According to r²SCAN, a (001) film of Ni2 V1 (~8 Å thick, outermost Ni replaced by Pt) has a work function of 5.2 eV.
At the GGA-PBEsol level, ordered Ga0.2Al0.8As (Imm2) (remark: doubtful) shows a conduction-band effective mass of 0.32 m₀.
According to GGA-PBE, ordered LiZnAs0.75P0.25 (P-43m) has a cell parameter a of 5.916 Å.
According to r²SCAN+rVV10, a (001)-oriented surface of Bi4 Ni3 (C2/m) (film thickness 10.9 Å) has a N(E) within ~0.2 eV of EF of 0.566 states/eV per atom.